Calculated properties

* orthorhombic TiNb$_5$Mo$_6$ (No. 71), neutral point defect V$_\text{Nb}$ (site 2 of 3), 24 atoms per supercell, pure elements as reference: HSE (remark: doubtful: it includes the strain energy of another functional's geometry) formation energy 4.92 eV
* tetragonal MgPd$_7$As$_2$Te$_2$ (No. 139), neutral point defect Te$_\text{Pd}$ (6-fold site), 24 atoms per supercell, pure elements as reference: r²SCAN formation energy 2.03 eV
* tetragonal Sr$_2$Pd$_3$AgBi$_4$ (No. 115), neutral point defect Pd$_\text{Bi}$ (site 3 of 3), 30 atoms per supercell, pure elements as reference: vdW-DF-cx (remark: doubtful: it includes the strain energy of another functional's geometry) formation energy 1.47 eV
* hexagonal ordered Sc$_2$In$_{0.5}$Ga$_{0.5}$N (No. 187), neutral point defect Ga$_\text{N}$, 32 atoms per supercell, pure elements as reference: PET-OMat-S (machine-learned potential) formation energy 6.22 eV
* SrAg2SeTe (P3m1), neutral Se-on-Ag antisite (next to 3 Ag, 3 Se and 1 Te), 30-atom cell, from the pure elements: r²SCAN formation energy 1.33 eV
* hexagonal Sc$_3$Ir$_2$CoSn$_3$ (No. 189), neutral point defect Sn$_\text{Ir}$, 27 atoms per supercell, pure elements as reference: r²SCAN formation energy 1.53 eV
* ordered Zr$_{0.25}$Ti$_{0.75}$Te$_2$, neutral point defect V$_\text{Ti}$ in a sheet, 36 atoms per supercell, pure elements as reference: r²SCAN (remark: doubtful) formation energy 4.34 eV
* MgB2F8 (C2/m), neutral B vacancy, 33-atom cell, from the pure elements: optPBE-vdW (remark: doubtful: it includes the strain energy of another functional's geometry) formation energy 13.26 eV
* rhombohedral Na$_2$CdMnCl$_6$ (No. 146), neutral point defect Mn$_\text{i}$, 30 atoms per supercell, pure elements as reference: r²SCAN (remark: doubtful) formation energy 1.59 eV
* monoclinic Mg$_3$MoN$_4$ (No. 12), neutral point defect V$_\text{N}$ (site 2 of 3), 48 atoms per supercell, pure elements as reference: PET-OMat-S (machine-learned potential) formation energy 2.79 eV
* orthorhombic ordered V$_2$Hf$_{0.5}$Ti$_{0.5}$O$_5$ (No. 38), neutral point defect Vac$_\text{O}$ (next to 2 Ti and 2 V), 48 atoms per supercell, pure elements as reference: r²SCAN formation energy 5.78 eV
* rhombohedral ordered PdGa$_{0.25}$Al$_{0.75}$ (No. 146), neutral point defect N$_\text{i}$, 32 atoms per supercell, pure elements as reference: r²SCAN (remark: doubtful) formation energy 1.99 eV
* W3MoSi8 (Cmmm), neutral W vacancy (site 1 of 2), 24-atom cell, from the pure elements: GGA-PBEsol formation energy 3.71 eV
* In4Al3P4As3 (P1), neutral In vacancy (site 1 of 4), 28-atom cell, from the pure elements: GGA-PBEsol formation energy 3.61 eV
* rhombohedral Ga$_7$P$_3$As$_4$ (No. 160), neutral point defect As$_\text{Ga}$ (site 1 of 7), 42 atoms per supercell, pure elements as reference: PET-OMat-S (machine-learned potential) formation energy 1.94 eV
* orthorhombic Sc$_5$AsSe$_4$ (No. 71), neutral point defect V$_\text{Se}$ (site 1 of 2), 30 atoms per supercell, pure elements as reference: PET-OMat-S (machine-learned potential) formation energy 3.60 eV
* rhombohedral ordered Ga$_{0.875}$Al$_{0.125}$As$_{0.125}$Sb$_{0.875}$ (No. 160), neutral point defect Sb$_\text{Ga}$ (site 6 of 7), 48 atoms per supercell, pure elements as reference: PET-OMat-S (machine-learned potential) formation energy 1.63 eV
* BeCdSSe (P3m1), neutral S interstitial, 36-atom cell, from the pure elements: GGA-PBEsol formation energy 0.30 eV
* rhombohedral TaNb$_5$C$_3$ (No. 146), neutral point defect V$_\text{Ta}$, 36 atoms per supercell, pure elements as reference: PET-MAD-S 1.6 (machine-learned potential) formation energy 4.52 eV
* Ba2Pd3AuSn4 (P-4m2), neutral Sn vacancy (site 1 of 3), 30-atom cell, from the pure elements: GGA-PBEsol formation energy 2.10 eV
* monoclinic La$_3$Cu$_4$Zn$_7$ (No. 12), neutral point defect V$_\text{Cu}$ (9-fold site), 28 atoms per supercell, pure elements as reference: PET-OMat-S (machine-learned potential) formation energy 0.60 eV
* tetragonal La$_2$Ag$_4$ZnGa$_3$ (No. 115), neutral point defect Zn$_\text{Ag}$ (site 2 of 3), 30 atoms per supercell, pure elements as reference: DFT-LDA (remark: doubtful: it includes the strain energy of another functional's geometry) formation energy -0.12 eV
* La2Ag3Zn4In (P-4m2), neutral Ag vacancy (4-fold site), 30-atom cell, from the pure elements: r²SCAN formation energy 1.06 eV
* trigonal In$_5$AlAs$_5$Sb (No. 156), neutral point defect V$_\text{As}$ (site 5 of 5), 36 atoms per supercell, pure elements as reference: GGA-PBEsol (remark: doubtful) formation energy 2.45 eV
* tetragonal Pt$_2$PdNi$_9$ (No. 123), neutral point defect V$_\text{Pd}$, 48 atoms per supercell, pure elements as reference: BEEF-vdW (remark: doubtful: it includes the strain energy of another functional's geometry) formation energy 1.21 eV
* Ni3Au2CuSn6 (P-31m), neutral Au interstitial, 36-atom cell, from the pure elements: r²SCAN+rVV10 formation energy 0.09 eV
* monoclinic Ti$_3$Ta$_3$Ge$_4$ (No. 5), neutral point defect V$_\text{Ti}$ (site 1 of 2), 30 atoms per supercell, pure elements as reference: r²SCAN+SOC (remark: doubtful: it includes the strain energy of another functional's geometry) formation energy 3.19 eV
* trigonal Li$_2$WF$_6$ (No. 162), neutral point defect O$_\text{i}$, 27 atoms per supercell, pure elements as reference: GGA-PBEsol formation energy -3.56 eV
* trigonal ordered Sc$_{4.5}$Al$_{1.5}$N (No. 164), neutral point defect V$_\text{N}$, 28 atoms per supercell, pure elements as reference: GGA-PBEsol formation energy 4.79 eV
* cubic AuAg$_7$ (No. 225), neutral point defect O$_\text{i}$, Au-rich environment, 32 atoms per supercell: HSE (remark: doubtful: it includes the strain energy of another functional's geometry) formation energy 1.40 eV
* BeHg3Zn2Te6 (Cm), neutral Zn vacancy (site 2 of 2), 36-atom cell, from the pure elements: PET-OMat-S+D3(BJ) (machine-learned potential) formation energy 1.47 eV
* rhombohedral TiTe$_2$ (No. 166), neutral point defect V$_\text{Ti}$, Ti-rich environment, 36 atoms per supercell: rVV10 (remark: doubtful: it relaxed to a cell whose proportions differ from the given one's by over 8%) formation energy 3.18 eV